Q: What does r²SCAN+rVV10 give for AgP3Se6 [C2]?
A: The m* of holes at 17° from the normal to (001) is 0.42 m_0, the b-axis hole effective mass is 0.92 m_0 and the hole band mass in a direction inclined at 17° to [100] is 1.2 m_0.

Task: estimate the r²SCAN result for RbGdBeF6 [P21/m].
Answer: b-axis hole effective mass 9.6 m_0 and c-axis hole mass mh,c 16 m_0

Q: What does r²SCAN+rVV10 give for Pb2SeI2 [R-3m]?
A: The mh* (ab plane) is 0.37 m_0 and the c-axis hole mass mh,c is 0.72 m_0.

Q: What does r²SCAN give for KSi2BO6 [P212121]?
A: The a-axis hole mass mh,a is 17 m_0, the c-axis hole mass mh,c is 39 m_0 and the b-axis hole effective mass is 48 m_0.

Q: What does r²SCAN give for Na2LiBe2H7 [P-421m]?
A: The mh* (ab plane) is 7.9 m_0 and the c-axis hole mass mh,c is 0.90 m_0.

Task: estimate the r²SCAN+U result for FePO4·H2O [C2/c].
Answer: effective hole mass along a direction tilted 19° from the c axis 1.7 m_0, b-axis hole effective mass 2.5 m_0 and mh* (19° from a*) 5.8 m_0

Task: estimate the r²SCAN result for Sr(NH2)2 [I41/amd].
Answer: mh* (ab plane) 1.0 m_0 and c-axis hole mass mh,c 6.7 m_0

Task: estimate the r²SCAN+rVV10 result for Cs2CuAuCl6 [I4/mmm].
Answer: mh* (ab plane) 0.28 m_0 and c-axis hole mass mh,c 1.0 m_0